First-principles data

## Cs2FCl [R-3m]
vdW-DF-cx results
elastic stiffness c33: 33.74 GPa
elastic stiffness c44: 16.42 GPa